{"formula": "orthorhombic HfTi5CuTe2", "sg": "#38", "xc": "HSE06", "calculated E_g [eV]": 0.00}
{"formula": "LaNi2Zn5", "sg": "Immm", "case": "(010) surface, 7.2 Å film", "xc": "BLYP", "remark": "doubtful: it includes the strain energy of another functional's geometry", "surface energy per unit area [J/m2]": 1.16}
{"formula": "tetragonal YFe4Sn6", "sg": "#121", "case": "(0 0 1) surface, 9.4 Å thick film", "xc": "r2SCAN", "near-Fermi-level density of states (DOS, window half-width ≈ 0.2 eV) [states/eV per atom]": 0.523, "spin polarization near E_F [%]": -8.25, "largest on-site spin moment [μ_B]": 2.799}
{"formula": "orthorhombic K3NbSe2Te2", "sg": "#42", "case": "Bi(Te) center, on 1 of 8 sublattice sites", "xc": "DSH", "calculated largest E_g near the Fermi energy [eV]": 1.477, "calculated E_LUMO − E_HOMO [eV]": 1.477, "cell spin magnetic moment [μ_B]": 1, "largest on-site spin moment [μ_B]": 0.407}
{"formula": "orthorhombic CdZnS2", "sg": "#31", "case": "(1 1 0) surface, 13.7 Å thick film", "xc": "HSE06", "electron affinity χ [eV]": 3.80}
{"formula": "V11Ir", "sg": "Immm", "xc": "SevenNet-0 (machine-learned potential)", "polycrystalline shear modulus in the Voigt-Reuss-Hill approximation [GPa]": 22.32, "E_Hill [GPa]": 64.69, "VRH Poisson's ratio": 0.449, "polycrystalline longitudinal sound velocity [km/s]": 5.585, "polycrystalline shear wave velocity [km/s]": 1.701, "Debye temperature Θ_D from the average sound velocity [K]": 242.3}
{"formula": "orthorhombic InAl3PAs3", "sg": "#25", "case": "Zn(In) center, on 1 of 4 sublattice sites", "xc": "r2SCAN+rVV10", "ΔE_sub [eV]": 0.72}
{"formula": "La2Pt4Ga3Si", "sg": "C222", "case": "neutral Ga vacancy (5-fold site), 30-atom cell", "xc": "r2SCAN", "mean outward NN displacement Δr around the defect [Å]": -0.070, "displacement d_max of the most displaced host atom [Å]": 0.229}